* near-interface oxygen vacancy in a-Al₂O₃/a-In₃GaZn₂O₈, 4.2 Å into the amorphous Al2O3 from interface 2, at a site bonded to 3 Al: HSE06 (remark: one site in one model) net spin moment (charge state +2) 0.00 μB, shortest distance across the vacancy, Al-Al (charge state +2) 3.24 Å
* H interstitial near the Si(001) interface with Si₄O₅N₂, 0.9 Å into the Si from interface 2, bonded to 1 N at charge +1, bonded to 1 Si at charge -1: HSE06 (remark: one site in one model) net spin moment (charge state 0) 1 μB, length of the H atom's shortest bond, to Si (charge state 0) 1.537 Å, intrinsic atomic orbital (IAO) charge of the H atom (charge state 0) -0.17 e, largest Hirshfeld spin of one atom, on Si (charge state 0) 0.36 μB
* O dangling bond (backed by three Hf) near the interface of amorphous HfO₂ on monolayer WS₂, 1.5 Å into the amorphous HfO2 from interface 2: HSE06+D3(BJ) (remark: one site in one model; the defect moves or rebonds away from this site) net spin moment (charge state +1) 0.00 μB, length of the O atom's shortest bond, to O (charge state +1) 1.463 Å, intrinsic atomic orbital (IAO) charge of the O atom (charge state +1) -0.45 e
* interstitial H near the interface of amorphous HfO2 on amorphous InGaZnO4, 1.0 Å into the amorphous InGaZnO4 from interface 2, bonded to 1 O at charge +1, bonded to 1 Hf + 2 Zn at charge -1: HSE06 (remark: one site in one model) net spin moment (charge state -1) 0.00 μB, length of the H atom's shortest bond, to Zn (charge state -1) 1.723 Å, intrinsic atomic orbital (IAO) charge of the H atom (charge state -1) -0.56 e
* substitutional Ni on the W site in freestanding 2H-WSe₂ monolayer: HSE06 (remark: the spin is unsure; such sites, shapes and spins missed their lab check) net spin moment (charge -2) 0.0 μB
* vacant O site near the interface of orthorhombic-phase Hf₀.₅Zr₀.₅O₂(100) on amorphous SiO₂, 4.6 Å into the amorphous SiO2 from interface 2, at a site bonded to 2 Si: HSE06 (remark: one site in one model) net spin moment (charge state 0) 0.00 μB, shortest distance across the vacancy, Si-Si (charge state 0) 2.46 Å
* one Cl atom on free-standing pristine hexagonal bilayer SiO2, at its deepest site: RPBE-D3(0) on r2SCAN+rVV10 geometries net spin moment 1 μB
* N dangling bond (backed by two Si) with S in place of the N near the interface of nitrided SiO2 on Si(001), 2.0 Å into the amorphous SiO2 from interface 2: HSE06 (remark: one site in one model) net spin moment (charge state 0) 0.00 μB, length of the S atom's shortest bond, to Si (charge state 0) 2.099 Å, intrinsic atomic orbital (IAO) charge of the S atom (charge state 0) -0.45 e
* interstitial C near the interfaces of SiO₂ on 4H-SiC(0001) and (000-1), 4.2 Å into the 4H-SiC from interface 1, the Si face, (0001), of 4H-SiC against SiO2, bonded to 1 C + 2 Si at charge +2, bonded to 1 C + 3 Si at charge -2: HSE06 (remark: one site in one model; its depth differs with its charge) net spin moment (charge state -2) 0.00 μB, length of the C atom's shortest bond, to C (charge state -2) 1.458 Å, intrinsic atomic orbital (IAO) charge of the C atom (charge state -2) -0.89 e
* O vacancy near the interface of a-Al₂O₃ on In₂O₃(001) in the bixbyite (Ia-3) structure, 1.9 Å into the amorphous Al2O3 from interface 1, at a site bonded to 3 Al: HSE06 (remark: one site in one model) net spin moment (charge state 0) 0.00 μB, shortest distance across the vacancy, Al-Al (charge state 0) 2.69 Å
* Si vacancy with added 3 H near the interface of HfO2/SiO2 on Si0.75Ge0.25(001) strained to Si, 3.1 Å into the Si0.75Ge0.25 from interface 1, the upper (001) face of Si0.75Ge0.25 against SiO2: HSE06 (remark: one site in one model) net spin moment (charge state 0) 1 μB, largest Hirshfeld spin of one atom, on Si (charge state 0) 0.51 μB
* near-interfacial V_O defect with one N atom added, a-HfO₂ on a-InGa₃Zn₂O₈, 0.1 Å into the amorphous HfO2 from interface 2: HSE06 (remark: one site in one model) net spin moment (charge state +1) 0.00 μB, length of the N atom's shortest bond, to O (charge state +1) 1.479 Å, intrinsic atomic orbital (IAO) charge of the N atom (charge state +1) -0.78 e
* C adatom on free-standing monolayer InSe: HSE06 (remark: the same atoms are lower as another defect; such sites, shapes and spins missed their lab check) net spin moment (charge +2) 0.0 μB, distance from the C atom to its nearest neighbour, Se (charge +2) 1.91 Å, height of the C atom above the sheet's outer atomic plane (charge +2) 0.71 Å, Bader charge of the C atom (charge +2) -0.36 e, net spin moment (charge +1) 1 μB, distance from the C atom to its nearest neighbour, Se (charge +1) 1.80 Å
* silicon monovacancy near the interface of HfO₂ with the (001) face of silicon, 0.3 Å into the Si from interface 1, the upper (001) face of Si against HfO2, at a site bonded to 2 O + 2 Si: HSE06 (remark: one site in one model) net spin moment (charge state 0) 0.00 μB, shortest distance across the vacancy, O-Si (charge state 0) 1.67 Å
* an adatom of K on free-standing monolayer 1T-PtSe2: HSE06 (remark: such sites, shapes and spins missed their lab check) net spin moment (charge +1) 0.0 μB, distance from the K atom to its nearest neighbour, Se (charge +1) 3.40 Å, height of the K atom above the sheet's outer atomic plane (charge +1) 2.65 Å, Bader charge of the K atom (charge +1) 0.91 e, net spin moment (charge 0) 1 μB, distance from the K atom to its nearest neighbour, Se (charge 0) 3.28 Å
* near-interface O vacancy with 2 N substituting for 2 adjacent O in model 2 of a-SiO₂ on a-InGaZnO₄, 2.3 Å into the amorphous InGaZnO4 from interface 1: HSE06 (remark: one site in one model; its depth differs with its charge) net spin moment (charge state +3) 1 μB, largest Hirshfeld spin of one atom, on N (charge state +3) 0.47 μB
* H interstitial near the amorphous HfO₂/amorphous Al₂O₃ interface, 1.9 Å into the amorphous Al2O3 from interface 2, bonded to 1 O at charge +1, bonded to 2 Hf at charge -1: HSE06 (remark: one site in one model; its depth differs with its charge) net spin moment (charge state -1) 0.00 μB, length of the H atom's shortest bond, to Hf (charge state -1) 1.975 Å, intrinsic atomic orbital (IAO) charge of the H atom (charge state -1) -0.30 e
* near-interfacial V_O defect with one N atom added, a-HfO₂ on a-In₃GaZn₂O₈, 6.4 Å into the amorphous In3GaZn2O8 from interface 1: HSE06 (remark: one site in one model) net spin moment (charge state -1) 0.00 μB, length of the N atom's shortest bond, to Ga (charge state -1) 1.834 Å, intrinsic atomic orbital (IAO) charge of the N atom (charge state -1) -1.11 e
* C atom at an interstitial site inside a suspended 2H-MoS₂ monolayer: HSE06 (remark: the same atoms are lower as another defect; such sites, shapes and spins missed their lab check) net spin moment (charge +2) 0.0 μB, distance from the C atom to its nearest neighbour, S (charge +2) 1.59 Å, Bader charge of the C atom (charge +2) -1.16 e, net spin moment (charge +1) 1 μB, distance from the C atom to its nearest neighbour, S (charge +1) 1.73 Å, Bader charge of the C atom (charge +1) -0.77 e
* an O vacancy with added H near the interface of amorphous Al2O3 on amorphous InGaZn4O7, 2.2 Å into the amorphous InGaZn4O7 from interface 1: HSE06 (remark: one site in one model; the passivant doesn't stay bonded at the defect) net spin moment (charge state +1) 0.00 μB, length of the H atom's shortest bond, to O (charge state +1) 0.983 Å, intrinsic atomic orbital (IAO) charge of the H atom (charge state +1) 0.35 e
* substrate-free 1L 2H-MoSe₂ with one Ag adatom: HSE06 (remark: such sites, shapes and spins missed their lab check) net spin moment (charge +1) 0.0 μB, distance from the Ag atom to its nearest neighbour, Se (charge +1) 2.77 Å, height of the Ag atom above the sheet's outer atomic plane (charge +1) 2.01 Å, Bader charge of the Ag atom (charge +1) 0.54 e, net spin moment (charge 0) 1 μB, distance from the Ag atom to its nearest neighbour, Se (charge 0) 2.91 Å
* one Kr atom on free-standing monolayer h-BN with a triangular nine-atom hole (six B and three N) whose 9 rim atoms each carry one H, in its physisorption well: r2SCAN+rVV10 net spin moment 0.00 μB
* near-interfacial V_O defect with one H atom added, a-Al₂O₃ on a-InGa₃Zn₂O₈, 1.2 Å into the amorphous Al2O3 from interface 1: HSE06 (remark: one site in one model) net spin moment (charge state +1) 0.00 μB, length of the H atom's shortest bond, to Ga (charge state +1) 1.561 Å, intrinsic atomic orbital (IAO) charge of the H atom (charge state +1) -0.18 e
* an adatom of K on free-standing monolayer GaS: HSE06 (remark: such sites, shapes and spins missed their lab check) net spin moment (charge +1) 0.0 μB, distance from the K atom to its nearest neighbour, S (charge +1) 3.28 Å, height of the K atom above the sheet's outer atomic plane (charge +1) 2.54 Å, Bader charge of the K atom (charge +1) 0.92 e, net spin moment (charge 0) 1 μB, distance from the K atom to its nearest neighbour, S (charge 0) 3.12 Å